{"formula": "bare Mo(110)", "case": "reaction Mo(CO)6 → Mo(CO)5* + CO* (dissociative adsorption), 1.12 nm² cell", "xc": "RPBE//r²SCAN+rVV10", "remark": "r2SCAN+rVV10 missed its lab check on barriers; a higher saddle may lie on the way; the saddle covers only a later part of the step; the saddle covers only part of the step", "reverse barrier [eV]": 0.26}
{"formula": "InGaZnO4 (R3m) with Lu on 11.1% of the Zn sites (1.4×10²¹ cm⁻³)", "case": "crystal with Ga and Zn in separate layers, periodic array of neutral dopants, at the undoped r2SCAN lattice, no spin-orbit coupling", "xc": "LAK on r²SCAN geometries", "remark": "not checked against measurements", "Fermi level above the conduction band edge (undoped host with as many electrons in rigid bands) [eV]": 1.309, "density of states at the Fermi level (undoped host with as many electrons in rigid bands) [per eV per cm³]": 2.1e+21}